With r2SCAN meta-GGA, we obtain for orthorhombic Ag1 Au1 O2 (Pmmm, orthorhombic) a states at Fermi level with spin-orbit coupling of 0.15 per eV per atom.
Calculations on orthorhombic Ga3 Pt1 Y2 (Fmmm, orthorhombic) with r2SCAN meta-GGA yield a states at Fermi level with spin-orbit coupling of 0.38 per eV per atom.
Calculations on monoclinic Cu1 Ir2 La4 (C2/m, monoclinic) with r2SCAN meta-GGA yield a states at Fermi level with spin-orbit coupling of 0.75 per eV per atom and a cohesive energy with spin-orbit coupling of 5.14 eV/atom.
Calculations on Sr5Ge2Bi2 (Cmce) with r²SCAN+rVV10 yield a states at Fermi level with spin-orbit coupling of 0.24 per eV per atom.
With r2SCAN meta-GGA, we obtain for tetragonal Ge1 Ir2 Li4 Zn1 (P-4m2, tetragonal) a states at Fermi level with spin-orbit coupling of 0.29 per eV per atom.
Calculations on tetragonal Bi1 Co2 Sc5 (I4/mcm, tetragonal) with r2SCAN meta-GGA yield a states at Fermi level with spin-orbit coupling of 0.46 per eV per atom.
With r²SCAN+rVV10, we obtain for rhombohedral Ce3 Na5 Te8 (R-3m, rhombohedral) a states at Fermi level with spin-orbit coupling of 0.70 per eV per atom.
With r2SCAN meta-GGA, we obtain for tetragonal Ca1 O2 Sb1 U1 (I4mm, tetragonal) a states at Fermi level with spin-orbit coupling of 0.37 per eV per atom.
With r2SCAN meta-GGA, we obtain for Ag5Sn3 (Cmcm) a states at Fermi level with spin-orbit coupling of 0.37 per eV per atom.
Calculations on orthorhombic Co2 Si7 U3 (Cmmm, orthorhombic) with r2SCAN meta-GGA yield a states at Fermi level with spin-orbit coupling of 0.57 per eV per atom.
Calculations on CaAuZn (Imm2) with r2SCAN meta-GGA yield a states at Fermi level with spin-orbit coupling of 0.49 per eV per atom.
Calculations on monoclinic Au1 Ca6 Pd3 (P21/m, monoclinic) with r2SCAN meta-GGA yield a states at Fermi level with spin-orbit coupling of 0.52 per eV per atom.
With r2SCAN meta-GGA, we obtain for HfTi2Ga4 (I4/mmm) a states at Fermi level with spin-orbit coupling of 0.61 per eV per atom.
Calculations on tetragonal Cu2 I1 O1 (I-42d, tetragonal) with r2SCAN meta-GGA yield a states at Fermi level with spin-orbit coupling of 0.49 per eV per atom.
With r2SCAN meta-GGA, we obtain for tetragonal As1 Ge1 Hf4 (P4/mcc, tetragonal) a states at Fermi level with spin-orbit coupling of 0.35 per eV per atom.
With r2SCAN meta-GGA, we obtain for Ba2Pt4Ga3Ge (P-4m2) a states at Fermi level with spin-orbit coupling of 0.55 per eV per atom.
With r2SCAN meta-GGA, we obtain for Ti5Sn (P-62m) a states at Fermi level with spin-orbit coupling of 1.01 per eV per atom.
Calculations on cubic La4 Mg1 Sn12 (Im-3m, cubic) with r2SCAN meta-GGA yield a states at Fermi level with spin-orbit coupling of 0.43 per eV per atom.
With r2SCAN meta-GGA, we obtain for Ir3Ge2P2 (P21/c) a states at Fermi level with spin-orbit coupling of 0.36 per eV per atom.
Calculations on BaPtCuGa5 (Imm2) with r2SCAN meta-GGA yield a states at Fermi level with spin-orbit coupling of 0.34 per eV per atom.
With r2SCAN meta-GGA, we obtain for Sr2Rh3IrGa4 (P-4m2) a states at Fermi level with spin-orbit coupling of 0.38 per eV per atom.
With r2SCAN meta-GGA, we obtain for NaInSn (P63mc) a states at Fermi level with spin-orbit coupling of 0.09 per eV per atom.
With r2SCAN meta-GGA, we obtain for monoclinic Au11 Ga1 Y1 (C2/m, monoclinic) a states at Fermi level with spin-orbit coupling of 0.32 per eV per atom.
Calculations on Sr2Pt6SiSb (C2/m) with r2SCAN meta-GGA yield a states at Fermi level with spin-orbit coupling of 0.40 per eV per atom.
Calculations on Hf4PtCu (Cmmm) with r2SCAN meta-GGA yield a states at Fermi level with spin-orbit coupling of 0.60 per eV per atom and a cohesive energy with spin-orbit coupling of 6.00 eV/atom.
With r2SCAN meta-GGA, we obtain for orthorhombic Ag1 Au1 Zr1 (Imm2, orthorhombic) a states at Fermi level with spin-orbit coupling of 0.50 per eV per atom.
Calculations on LaFeSb2 (Pmma) with r2SCAN meta-GGA yield a states at Fermi level with spin-orbit coupling of 0.41 per eV per atom.
With r2SCAN meta-GGA, we obtain for Sc3Sn (Pmmn) a states at Fermi level with spin-orbit coupling of 0.43 per eV per atom.
With r2SCAN meta-GGA, we obtain for tetragonal Al1 Au1 Ti2 (P4/mmm, tetragonal) a states at Fermi level with spin-orbit coupling of 0.56 per eV per atom.
Calculations on orthorhombic C1 Co1 Th2 (Cmcm, orthorhombic) with r2SCAN meta-GGA yield a states at Fermi level with spin-orbit coupling of 0.62 per eV per atom.
Calculations on hexagonal Al1 Hf6 Sn2 (P-62m, hexagonal) with r2SCAN meta-GGA yield a states at Fermi level with spin-orbit coupling of 0.50 per eV per atom.
With r²SCAN+rVV10, we obtain for tetragonal Ag1 Ga2 Te4 (P-42m, tetragonal) a states at Fermi level with spin-orbit coupling of 0.42 per eV per atom.